crystal	space group	system	method	remark	defect formation energy [eV]
Mn2CrGeS6	R3, no. 146	neutral manganese vacancy (V(Mn)) (site 1 of 2), 30-atom simulation cell, with respect to the elemental phases	r²SCAN+rVV10	doubtful: it includes the strain energy of another functional's geometry	2.83